Relaxed structures from a DFT study of these cases:
- a 2-atom Co cluster on TiN(111), with a full layer of NH in the places of the next N
- a single Co adatom on TiN(111), with a full layer of NH in the places of the next N
- a 3-atom Co cluster on TiN(111), with a full layer of NH in the places of the next N
- a 4-atom Co cluster on TiN(111), with a full layer of NH in the places of the next N
- a 5-atom Co cluster on TiN(111), with a full layer of NH in the places of the next N
- a 6-atom Co cluster on TiN(111), with a full layer of NH in the places of the next N

They can include metastable forms and reference structures, such as a clean host or a free molecule. Learned potentials proposed many of the starting structures, and made any amorphous part.

A slab (Co3H12N48O12Ti48, net moment 6.1 μB), relaxed in r2SCAN+rVV10 with the first 48 atoms held:
123
Lattice="10.3475 0 0 -5.1737 8.9612 0 0 0 28.9" pbc="T T F"
O 1.725 0 2
O 6.898 0 2
O -0.862 1.494 2
O 4.311 1.494 2
O 1.725 2.987 2
O 6.898 2.987 2
O -0.862 4.481 2
O 4.311 4.481 2
O -3.449 5.974 2
O 1.725 5.974 2
O -0.862 7.468 2
O 4.311 7.468 2
Ti 3.449 0 2.95
Ti 8.623 0 2.95
Ti 0.862 1.494 2.95
Ti 6.036 1.494 2.95
Ti -1.725 2.987 2.95
Ti 3.449 2.987 2.95
Ti 0.862 4.481 2.95
Ti 6.036 4.481 2.95
Ti -1.725 5.974 2.95
Ti 3.449 5.974 2.95
Ti -4.312 7.468 2.95
Ti 0.862 7.468 2.95
N 0 0 4.17
N 5.174 0 4.17
N 2.587 1.494 4.17
N 7.761 1.494 4.17
N 0 2.987 4.17
N 5.174 2.987 4.17
N -2.587 4.481 4.17
N 2.587 4.481 4.17
N 0 5.974 4.17
N 5.174 5.974 4.17
N -2.587 7.468 4.17
N 2.587 7.468 4.17
Ti 1.725 0 5.389
Ti 6.898 0 5.389
Ti -0.862 1.494 5.389
Ti 4.311 1.494 5.389
Ti 1.725 2.987 5.389
Ti 6.898 2.987 5.389
Ti -0.862 4.481 5.389
Ti 4.311 4.481 5.389
Ti -3.449 5.974 5.389
Ti 1.725 5.974 5.389
Ti -0.862 7.468 5.389
Ti 4.311 7.468 5.389
N 3.448 0.004 6.606
N 0.86 1.49 6.607
N 6.033 1.496 6.606
N -1.721 2.988 6.606
N 3.45 2.987 6.618
N 0.862 4.481 6.618
N 6.04 4.481 6.607
N -1.721 5.973 6.606
N 3.449 5.975 6.618
N 0.86 7.471 6.607
N 6.033 7.465 6.606
N 3.448 8.958 6.606
Ti 5.166 0.013 7.82
Ti 2.565 1.483 7.839
Ti 7.76 1.493 7.799
Ti 0.002 2.963 7.839
Ti 5.193 3.001 7.838
Ti -2.572 4.48 7.82
Ti 0.002 5.998 7.838
Ti 5.194 5.96 7.839
Ti -2.587 7.467 7.799
Ti 2.564 7.478 7.839
Ti 5.166 8.948 7.82
Ti 2.587 4.481 7.868
N 4.303 1.507 9.042
N -0.847 4.481 9.042
N 4.304 7.454 9.041
N 6.884 0.006 9.053
N 9.487 1.479 9.053
N 1.718 2.977 9.058
N 6.91 2.996 9.053
N 4.323 4.481 9.058
N -3.438 5.965 9.053
N 1.718 5.984 9.058
N -0.861 7.483 9.053
N -3.463 8.955 9.053
Ti 8.638 0.032 10.241
Ti 6.056 1.465 10.241
Ti 3.478 2.937 10.22
Ti 8.588 2.985 10.241
Ti 0.804 4.481 10.22
Ti -1.76 5.977 10.241
Ti 3.478 6.024 10.22
Ti -4.292 7.497 10.241
Ti -1.709 8.93 10.241
Ti 0.878 1.52 10.344
Ti 6.005 4.481 10.344
Ti 0.879 7.441 10.344
N 5.167 0.012 11.364
N 2.583 1.509 11.445
N 7.76 1.494 11.361
N 0.015 2.991 11.445
N 5.162 2.999 11.445
N -2.573 4.481 11.364
N 0.015 5.97 11.445
N 5.162 5.962 11.445
N -2.587 7.468 11.361
N 2.583 7.452 11.445
N 5.167 8.949 11.364
Co 1.871 3.241 12.218
Co 4.017 4.48 12.218
Co 1.871 5.719 12.218
H 2.903 1.069 12.306
H 5.383 2.5 12.305
H -0.526 3.048 12.306
H -0.526 5.912 12.306
H 5.381 6.461 12.306
H 2.904 7.891 12.306
H 0.019 0.033 12.378
H 7.761 1.493 12.377
H 7.722 4.481 12.378
H -2.587 7.468 12.377
H 0.019 8.928 12.378
N 2.586 4.48 13.45
H 2.586 4.48 14.464

A slab (Co4H12N48O12Ti48, net moment 0.8 μB), relaxed in r2SCAN+rVV10 with the first 48 atoms held:
124
Lattice="10.3475 0 0 -5.1737 8.9612 0 0 0 28.9" pbc="T T F"
O 1.725 0 2
O 6.898 0 2
O -0.862 1.494 2
O 4.311 1.494 2
O 1.725 2.987 2
O 6.898 2.987 2
O -0.862 4.481 2
O 4.311 4.481 2
O -3.449 5.974 2
O 1.725 5.974 2
O -0.862 7.468 2
O 4.311 7.468 2
Ti 3.449 0 2.95
Ti 8.623 0 2.95
Ti 0.862 1.494 2.95
Ti 6.036 1.494 2.95
Ti -1.725 2.987 2.95
Ti 3.449 2.987 2.95
Ti 0.862 4.481 2.95
Ti 6.036 4.481 2.95
Ti -1.725 5.974 2.95
Ti 3.449 5.974 2.95
Ti -4.312 7.468 2.95
Ti 0.862 7.468 2.95
N 0 0 4.17
N 5.174 0 4.17
N 2.587 1.494 4.17
N 7.761 1.494 4.17
N 0 2.987 4.17
N 5.174 2.987 4.17
N -2.587 4.481 4.17
N 2.587 4.481 4.17
N 0 5.974 4.17
N 5.174 5.974 4.17
N -2.587 7.468 4.17
N 2.587 7.468 4.17
Ti 1.725 0 5.389
Ti 6.898 0 5.389
Ti -0.862 1.494 5.389
Ti 4.311 1.494 5.389
Ti 1.725 2.987 5.389
Ti 6.898 2.987 5.389
Ti -0.862 4.481 5.389
Ti 4.311 4.481 5.389
Ti -3.449 5.974 5.389
Ti 1.725 5.974 5.389
Ti -0.862 7.468 5.389
Ti 4.311 7.468 5.389
N 3.445 -0.001 6.611
N 8.617 0 6.61
N 0.865 1.493 6.609
N 6.033 1.495 6.606
N -1.719 2.981 6.61
N 3.447 2.987 6.611
N 0.871 4.482 6.618
N 6.034 4.48 6.615
N -1.719 5.98 6.611
N 3.446 5.974 6.609
N 0.865 7.469 6.61
N 6.034 7.465 6.607
Ti 5.172 0 7.822
Ti 10.345 0.002 7.815
Ti 2.587 1.5 7.83
Ti 7.737 1.482 7.835
Ti 0.013 2.988 7.821
Ti 5.153 2.959 7.831
Ti -2.549 4.482 7.801
Ti 0.007 5.976 7.823
Ti 5.15 5.998 7.831
Ti -2.605 7.479 7.838
Ti 2.589 7.457 7.831
Ti 2.615 4.481 7.861
N -0.874 1.52 9.034
N 6.903 2.971 9.03
N 4.31 4.483 9.023
N -3.449 5.986 9.022
N -0.875 7.445 9.042
N 6.868 0.004 9.057
N 4.306 1.474 9.071
N 1.753 2.997 9.065
N -0.819 4.485 9.07
N 1.747 5.965 9.069
N 4.3 7.487 9.066
N -3.475 8.956 9.055
Ti 6.085 4.471 10.08
Ti 8.604 0.017 10.231
Ti 0.877 1.482 10.232
Ti 0.867 7.485 10.237
Ti -1.733 8.951 10.24
Ti 6.007 1.482 10.347
Ti -1.718 2.98 10.277
Ti 3.48 2.954 10.323
Ti 0.903 4.476 10.308
Ti -1.714 5.987 10.305
Ti 3.47 6.015 10.333
Ti 5.988 7.502 10.319
N 7.707 4.515 11.249
N -0.024 0.065 11.351
N 2.556 1.462 11.355
N 7.768 1.498 11.442
N 0.008 2.99 11.44
N 2.538 7.507 11.352
N -0.022 8.908 11.363
N 2.662 4.471 11.493
N 0.002 5.937 11.487
N -2.596 7.458 11.478
N 5.033 2.685 11.839
N 4.942 6.336 11.858
Co 4.578 4.507 11.962
Co 6.738 5.86 12.115
H 8.091 1.116 12.328
H 0.212 2.456 12.283
Co 6.863 3.167 12.259
Co -1.085 4.441 12.321
H 0.284 6.468 12.31
H -2.306 7.932 12.332
H -0.004 0.062 12.367
H 2.537 1.456 12.371
H 2.205 4.467 12.406
H 2.537 7.541 12.367
H -0.006 8.91 12.379
H 4.642 2.071 12.558
H 4.585 6.968 12.579
H -2.034 3.541 13.394

A slab (Co5H12N48O12Ti48, net moment 0.2 μB), relaxed in r2SCAN+rVV10 with the first 48 atoms held:
125
Lattice="10.3475 0 0 -5.1737 8.9612 0 0 0 28.9" pbc="T T F"
O 1.725 0 2
O 6.898 0 2
O -0.862 1.494 2
O 4.311 1.494 2
O 1.725 2.987 2
O 6.898 2.987 2
O -0.862 4.481 2
O 4.311 4.481 2
O -3.449 5.974 2
O 1.725 5.974 2
O -0.862 7.468 2
O 4.311 7.468 2
Ti 3.449 0 2.95
Ti 8.623 0 2.95
Ti 0.862 1.494 2.95
Ti 6.036 1.494 2.95
Ti -1.725 2.987 2.95
Ti 3.449 2.987 2.95
Ti 0.862 4.481 2.95
Ti 6.036 4.481 2.95
Ti -1.725 5.974 2.95
Ti 3.449 5.974 2.95
Ti -4.312 7.468 2.95
Ti 0.862 7.468 2.95
N 0 0 4.17
N 5.174 0 4.17
N 2.587 1.494 4.17
N 7.761 1.494 4.17
N 0 2.987 4.17
N 5.174 2.987 4.17
N -2.587 4.481 4.17
N 2.587 4.481 4.17
N 0 5.974 4.17
N 5.174 5.974 4.17
N -2.587 7.468 4.17
N 2.587 7.468 4.17
Ti 1.725 0 5.389
Ti 6.898 0 5.389
Ti -0.862 1.494 5.389
Ti 4.311 1.494 5.389
Ti 1.725 2.987 5.389
Ti 6.898 2.987 5.389
Ti -0.862 4.481 5.389
Ti 4.311 4.481 5.389
Ti -3.449 5.974 5.389
Ti 1.725 5.974 5.389
Ti -0.862 7.468 5.389
Ti 4.311 7.468 5.389
N 8.618 0.009 6.611
N 0.861 1.487 6.616
N 6.033 1.503 6.621
N -1.721 2.988 6.617
N 3.451 2.982 6.616
N 0.864 4.476 6.61
N 6.039 4.48 6.617
N -1.72 5.972 6.614
N 3.446 5.974 6.612
N 0.858 7.474 6.605
N 6.036 7.465 6.607
N -1.726 8.96 6.613
Ti 2.593 1.492 7.838
Ti 7.759 1.508 7.844
Ti 0.012 2.99 7.834
Ti 2.575 4.445 7.829
Ti 7.757 4.469 7.841
Ti 0.018 5.977 7.847
Ti 5.195 5.98 7.818
Ti -2.6 7.47 7.825
Ti 2.564 7.503 7.821
Ti 5.168 8.943 7.848
Ti -0.007 8.957 7.833
Ti 5.175 3.003 7.877
N 4.31 4.463 9.035
N 1.716 5.975 8.998
N -0.829 7.477 9.049
N 4.309 7.483 9.007
N 6.875 0.043 9.067
N 4.298 1.522 9.073
N 9.461 1.484 9.055
N 1.712 2.948 9.077
N 6.893 3.022 9.086
N -0.823 4.466 9.053
N -3.426 5.968 9.069
N -3.46 8.926 9.055
Ti 3.441 5.976 10.027
Ti 0.823 1.446 10.238
Ti -1.651 5.997 10.203
Ti -1.707 8.939 10.231
Ti 6.008 1.506 10.263
Ti -1.695 3.012 10.293
Ti 3.392 2.984 10.305
Ti 0.89 4.436 10.315
Ti 6.041 4.577 10.3
Ti -4.286 7.425 10.329
Ti 0.904 7.529 10.331
Ti 3.404 8.945 10.283
N 5.137 0.048 11.365
N -0.032 2.934 11.359
N -2.52 7.466 11.351
N 2.493 1.383 11.488
N 7.788 1.534 11.458
N -2.488 4.538 11.451
N 0.106 5.982 11.476
N 5.12 8.879 11.489
N 5.026 2.989 11.745
N 2.396 7.838 11.849
N 2.325 4.186 11.913
Co 2.029 6.021 11.918
N 5.54 5.972 11.853
Co 4.162 7.224 11.929
Co 4.157 4.736 12.045
H 2.309 0.587 12.107
Co 6.867 3.067 12.132
H 8.154 1.118 12.315
H -2.248 5.036 12.311
H 5.075 0.007 12.38
H 0.151 0.356 12.388
H -0.034 2.885 12.375
H -0.336 6.018 12.393
H -2.489 7.43 12.369
H 4.967 2.268 12.573
H 1.705 3.777 12.638
H 6.22 5.993 12.617
H 2.019 8.424 12.598
Co 3.266 2.538 12.808

A slab (Co5H12N48O12Ti48, net moment 0.1 μB), relaxed in RPBE with the first 48 atoms held:
125
Lattice="10.3475 0 0 -5.1737 8.9612 0 0 0 28.9" pbc="T T F"
O 1.725 0 2
O 6.898 0 2
O -0.862 1.494 2
O 4.311 1.494 2
O 1.725 2.987 2
O 6.898 2.987 2
O -0.862 4.481 2
O 4.311 4.481 2
O -3.449 5.974 2
O 1.725 5.974 2
O -0.862 7.468 2
O 4.311 7.468 2
Ti 3.449 0 2.95
Ti 8.623 0 2.95
Ti 0.862 1.494 2.95
Ti 6.036 1.494 2.95
Ti -1.725 2.987 2.95
Ti 3.449 2.987 2.95
Ti 0.862 4.481 2.95
Ti 6.036 4.481 2.95
Ti -1.725 5.974 2.95
Ti 3.449 5.974 2.95
Ti -4.312 7.468 2.95
Ti 0.862 7.468 2.95
N 0 0 4.17
N 5.174 0 4.17
N 2.587 1.494 4.17
N 7.761 1.494 4.17
N 0 2.987 4.17
N 5.174 2.987 4.17
N -2.587 4.481 4.17
N 2.587 4.481 4.17
N 0 5.974 4.17
N 5.174 5.974 4.17
N -2.587 7.468 4.17
N 2.587 7.468 4.17
Ti 1.725 0 5.389
Ti 6.898 0 5.389
Ti -0.862 1.494 5.389
Ti 4.311 1.494 5.389
Ti 1.725 2.987 5.389
Ti 6.898 2.987 5.389
Ti -0.862 4.481 5.389
Ti 4.311 4.481 5.389
Ti -3.449 5.974 5.389
Ti 1.725 5.974 5.389
Ti -0.862 7.468 5.389
Ti 4.311 7.468 5.389
N 8.617 0.011 6.646
N 0.862 1.488 6.65
N 3.45 2.98 6.648
N 0.865 4.475 6.647
N 6.04 4.48 6.649
N -1.718 5.971 6.646
N 3.446 5.975 6.646
N 0.857 7.475 6.64
N 6.035 7.465 6.638
N -1.726 8.959 6.646
N 6.033 1.502 6.654
N -1.718 2.988 6.652
Ti 5.168 0.002 7.89
Ti 2.591 1.492 7.896
Ti 7.754 1.512 7.905
Ti 0.015 2.989 7.897
Ti 5.173 3.006 7.933
Ti 2.583 4.449 7.886
Ti 7.763 4.469 7.89
Ti 0.021 5.976 7.908
Ti 5.19 5.979 7.869
Ti -2.599 7.467 7.878
Ti 2.567 7.5 7.872
Ti 5.169 8.94 7.905
N 6.873 0.042 9.148
N 9.457 1.485 9.132
N 6.893 3.02 9.148
N -0.82 4.464 9.132
N 4.308 4.463 9.12
N -3.428 5.97 9.138
N 1.723 5.973 9.084
N -0.828 7.475 9.121
N 4.301 7.479 9.089
N -3.463 8.928 9.125
N 4.299 1.523 9.151
N 1.723 2.954 9.167
Ti 3.442 5.974 10.129
Ti 0.821 1.438 10.334
Ti -1.652 5.991 10.295
Ti -1.718 8.927 10.305
Ti 8.572 0.002 10.382
Ti 5.997 1.506 10.374
Ti -1.702 3.02 10.393
Ti 3.407 2.96 10.408
Ti 0.889 4.431 10.434
Ti 6.051 4.579 10.365
Ti -4.287 7.435 10.42
Ti 0.894 7.532 10.433
N 5.124 0.035 11.478
N -0.037 2.933 11.476
N -2.527 7.465 11.469
N 2.469 1.377 11.624
N 7.784 1.542 11.598
N -2.496 4.538 11.592
N 0.087 5.984 11.607
N 5.125 8.889 11.616
N 4.992 2.912 12.027
N 5.524 5.961 11.967
N 2.384 7.854 12.006
N 2.298 4.189 12.126
Co 2.009 6.032 12.077
Co 4.159 7.241 12.067
H 2.399 0.544 12.23
Co 6.835 3.066 12.216
Co 4.165 4.682 12.218
H 5.045 0.015 12.498
H 0.179 0.352 12.521
H 8.151 1.142 12.468
H -0.03 2.864 12.496
H -2.255 5.029 12.462
H -0.363 6.021 12.527
H -2.485 7.413 12.49
H 6.21 5.978 12.733
H 2.003 8.444 12.757
H 4.941 2.2 12.884
Co 3.228 2.554 12.919
H 1.684 3.802 12.89

A slab (Co6H12N48O12Ti48, net moment 3.9 μB), relaxed in r2SCAN+rVV10 with the first 48 atoms held:
126
Lattice="10.3475 0 0 -5.1737 8.9612 0 0 0 28.9" pbc="T T F"
O 1.725 0 2
O 6.898 0 2
O -0.862 1.494 2
O 4.311 1.494 2
O 1.725 2.987 2
O 6.898 2.987 2
O -0.862 4.481 2
O 4.311 4.481 2
O -3.449 5.974 2
O 1.725 5.974 2
O -0.862 7.468 2
O 4.311 7.468 2
Ti 3.449 0 2.95
Ti 8.623 0 2.95
Ti 0.862 1.494 2.95
Ti 6.036 1.494 2.95
Ti -1.725 2.987 2.95
Ti 3.449 2.987 2.95
Ti 0.862 4.481 2.95
Ti 6.036 4.481 2.95
Ti -1.725 5.974 2.95
Ti 3.449 5.974 2.95
Ti -4.312 7.468 2.95
Ti 0.862 7.468 2.95
N 0 0 4.17
N 5.174 0 4.17
N 2.587 1.494 4.17
N 7.761 1.494 4.17
N 0 2.987 4.17
N 5.174 2.987 4.17
N -2.587 4.481 4.17
N 2.587 4.481 4.17
N 0 5.974 4.17
N 5.174 5.974 4.17
N -2.587 7.468 4.17
N 2.587 7.468 4.17
Ti 1.725 0 5.389
Ti 6.898 0 5.389
Ti -0.862 1.494 5.389
Ti 4.311 1.494 5.389
Ti 1.725 2.987 5.389
Ti 6.898 2.987 5.389
Ti -0.862 4.481 5.389
Ti 4.311 4.481 5.389
Ti -3.449 5.974 5.389
Ti 1.725 5.974 5.389
Ti -0.862 7.468 5.389
Ti 4.311 7.468 5.389
N 3.45 0 6.609
N 0.869 1.499 6.607
N 6.037 1.485 6.606
N -1.724 2.987 6.605
N 3.455 2.986 6.612
N 0.86 4.486 6.615
N 6.032 4.477 6.614
N -1.733 5.978 6.607
N 3.45 5.974 6.623
N -4.313 7.473 6.612
N 0.858 7.463 6.611
N 3.455 8.959 6.614
Ti 0.018 0.024 7.819
Ti 5.17 0.002 7.827
Ti 2.585 1.489 7.826
Ti 7.755 1.5 7.811
Ti -0.005 2.975 7.814
Ti 5.187 2.96 7.818
Ti 2.575 4.446 7.827
Ti -2.578 4.482 7.812
Ti -0.03 5.978 7.819
Ti 5.211 5.983 7.83
Ti -2.581 7.471 7.828
Ti 2.562 7.494 7.829
N 6.884 2.998 9.046
N -0.843 4.488 9.049
N 4.323 4.471 9.025
N 1.71 5.968 9.025
N 4.314 7.483 9.025
N 6.883 0.01 9.067
N 4.314 1.506 9.062
N 9.483 1.472 9.05
N 1.723 2.969 9.066
N -3.431 5.982 9.067
N -0.856 7.458 9.063
N -3.461 8.96 9.065
Ti 3.449 -0.001 10.191
Ti -1.724 2.986 10.159
Ti 0.875 1.522 10.3
Ti 6.056 1.468 10.295
Ti 3.486 2.976 10.33
Ti 0.869 4.486 10.284
Ti 6.03 4.477 10.289
Ti -1.754 5.97 10.293
Ti 3.452 5.978 10.257
Ti 0.831 7.443 10.329
Ti -4.323 7.502 10.337
Ti 3.451 8.959 10.279
N 2.693 4.488 11.323
N 5.12 6.066 11.319
N 2.532 7.371 11.339
N 7.772 1.527 11.429
N -0.035 2.983 11.437
N -2.564 4.45 11.434
N 0.002 0.018 11.472
N 5.169 0.011 11.483
N 2.578 1.492 11.49
N 5.192 2.979 11.466
N -0.015 5.967 11.468
N -2.579 7.461 11.487
H 0.194 0.521 12.338
H 8.102 1.876 12.327
H 5.515 2.565 12.339
H -0.51 3.098 12.33
Co 1.778 3.194 12.298
H 7.935 3.983 12.326
Co 4.406 4.637 12.323
Co 1.807 5.814 12.333
H -0.54 5.893 12.338
Co 6.702 5.91 12.303
Co 1.857 8.822 12.303
H 4.682 0.021 12.379
H 2.814 1.059 12.382
Co 4.087 7.51 12.369
H -2.319 7.878 12.379
H 1.409 4.532 13.377
H 5.732 4.926 13.374
H 3.147 8.544 13.393
